Simulation summary

formula  space group  case  functional  remark  result
Ta2WGe6  C222, orthorhombic  -1.5% uniaxial strain along [100]  rSCAN  -  density of states N(E) averaged over approximately EF ± 0.2 eV 0.275 states/eV per atom
Ni6MgAlC2  P4/mmm, tetragonal  -  AM05  -  density of states N(E) averaged over approximately EF ± 0.2 eV 0.532 states/eV per atom
CuGaO2  Cmc21, orthorhombic  -  rev-vdW-DF2  doubtful  density of states N(E) averaged over approximately EF ± 0.2 eV 0.136 states/eV per atom
Co2Ir2GeSi3  Pm, monoclinic  on the lattice of Co2Ni2GeSi3  PBE  -  density of states N(E) averaged over approximately EF ± 0.2 eV 0.508 states/eV per atom
BiTiO3  Pm-3m, cubic  at 4 GPa  r2SCAN  -  density of states N(E) averaged over approximately EF ± 0.2 eV 0.460 states/eV per atom
LuRu2Si2  I4/mmm, tetragonal  -  LDA  -  density of states N(E) averaged over approximately EF ± 0.2 eV 0.506 states/eV per atom
NbReS3Se  P3m1, trigonal  -  r2SCAN  -  density of states N(E) averaged over approximately EF ± 0.2 eV 0.692 states/eV per atom
NbCo2Al  P4/mmm, tetragonal  -  r2SCAN  -  density of states N(E) averaged over approximately EF ± 0.2 eV 0.672 states/eV per atom; mean carrier speed at the Fermi energy 4.155 10⁵ m/s
BaSnPb2O6  P4/mmm, tetragonal  -  PBEsol  doubtful  density of states N(E) averaged over approximately EF ± 0.2 eV 0.119 states/eV per atom
Mg3GaN  Pm-3m, cubic  -  PBEsol  -  density of states N(E) averaged over approximately EF ± 0.2 eV 0.302 states/eV per atom; polycrystalline shear modulus in the Voigt-Reuss-Hill approximation 54.61 GPa; Young's modulus (Voigt–Reuss–Hill average) 132.7 GPa; elastic stiffness coefficient c11 135.3 GPa; elastic stiffness coefficient c12 48.79 GPa; elastic stiffness coefficient c44 63.84 GPa
CuBiO2  P4mm, tetragonal  -  PBEsol  -  density of states N(E) averaged over approximately EF ± 0.2 eV 0.183 states/eV per atom; mean carrier speed at the Fermi energy 5.341 10⁵ m/s
Sn2AsBr  Amm2, orthorhombic  at 2 GPa  PBE  doubtful  density of states N(E) averaged over approximately EF ± 0.2 eV 0.144 states/eV per atom
B27 TiSi  -  +2% uniaxial strain along [100], other dimensions held  PBEsol  -  density of states N(E) averaged over approximately EF ± 0.2 eV 0.331 states/eV per atom
Ge3Sn  R3m, rhombohedral  -  PBE  doubtful  density of states N(E) averaged over approximately EF ± 0.2 eV 0.075 states/eV per atom
W2Nb3  Fmmm  +1% biaxial strain in the (001) plane  PBE  -  density of states N(E) averaged over approximately EF ± 0.2 eV 0.764 states/eV per atom
HgIn  R-3m  -  PBE  -  density of states N(E) averaged over approximately EF ± 0.2 eV 0.439 states/eV per atom; mean carrier speed at the Fermi energy 11.86 10⁵ m/s
Ni2GaBi  Pmn21, orthorhombic  +1.6% biaxial strain in the (001) plane  revPBE  -  density of states N(E) averaged over approximately EF ± 0.2 eV 0.613 states/eV per atom
Hf2Ti2VN5  C2/m, monoclinic  -  PBEsol  -  density of states N(E) averaged over approximately EF ± 0.2 eV 0.394 states/eV per atom
PtPdSi2  Pmn21, orthorhombic  +2.4% uniaxial strain along [100]  revPBE  -  density of states N(E) averaged over approximately EF ± 0.2 eV 0.246 states/eV per atom; E_strain 2.949 meV per atom; σ (uniaxial, tension positive) 2.527 GPa
VPt2Se6  C2/m  -4.5% biaxial strain in the (001) plane, other dimensions held  PBE+rVV10L  -  density of states N(E) averaged over approximately EF ± 0.2 eV 0.445 states/eV per atom; spin polarization near EF 65.03 %; maximum atom-resolved spin moment 1.347 Bohr magnetons
BaPd2PSb  P4mm, tetragonal  -  PBEsol  doubtful  density of states N(E) averaged over approximately EF ± 0.2 eV 0.409 states/eV per atom
ScGa3C  Pm-3m, cubic  -  PBEsol  doubtful  density of states N(E) averaged over approximately EF ± 0.2 eV 0.610 states/eV per atom
VN  P63/mmc, hexagonal  started as P63/mmc  RPBE  -  density of states N(E) averaged over approximately EF ± 0.2 eV 0.390 states/eV per atom
NbWCN  P3m1, trigonal  -  PW91  -  density of states N(E) averaged over approximately EF ± 0.2 eV 0.260 states/eV per atom; mean carrier speed at the Fermi energy 3.801 10⁵ m/s